Computed values

| crystal | symmetry | system | functional | remark | total (electronic + ionic) dielectric constant | measured |
|---|---|---|---|---|---|---|
| monoclinic Ca4Sr2TeSeS4 | C2 | - | DFT (PBEsol) | - | 13 | - |
| monoclinic Nb2GaLuO8 | Cm | - | DFT (PBEsol) | - | 20 | - |
| half-Heusler BiRhHf | - | on the lattice of HfRhSb | DFT-LDA | doubtful | 23 | - |
| monoclinic ScSbO4 | P21/c | - | r2SCAN meta-GGA | - | 15 | - |
| monoclinic NbLuO4 | P2/c | - | r2SCAN+D3(BJ)-ATM | - | 18 | NbLuO4 (C2/c): static permittivity = 17.4 (ceramic, microwave frequency (GHz)) |
| monoclinic AuAg2RbS2 | C2/m | +1.6% biaxial strain in the (010) plane | r2SCAN meta-GGA | - | 8 | - |
| cubic Ca2SiGeO6 | Fm-3m | on the lattice of Sr2SiGeO6 | DFT (PBEsol) | - | 54 | - |
| rhombohedral CdK4AsP | R3m | - | DFT (PBEsol) | doubtful | 9 | - |
| VBiO5 | C2/c | +1.5% biaxial strain in the (001) plane | DFT (PBEsol) | doubtful | 14 | - |
| tetragonal SnMg2Se4 | I-42m | on the lattice of Mg2GeSe4 | r2SCAN meta-GGA | - | 8 | - |
| trigonal Zn2BeSe3 | P3m1 | at 1 GPa | r2SCAN meta-GGA | - | 9 | - |
| trigonal Sr2RaSe3 | P-3m1 | -1% biaxial strain in the (11-20) plane | r2SCAN meta-GGA | - | 11 | - |
| cubic MgTe | F-43m | - | DFT (PBEsol) | - | 8 | MgTe (β, wurtzite, P63mc): static permittivity = 6.1 |
| rhombohedral Bi3ScS6 | R-3 | - | DFT (PBEsol) | - | 36 | - |
| Na3SrCa2AsSb2 | Amm2 | - | DFT (PBEsol) | doubtful | 18 | - |
| tetragonal ZnPbCdMgSe4 | I-4 | - | DFT (PBEsol) | - | 11 | - |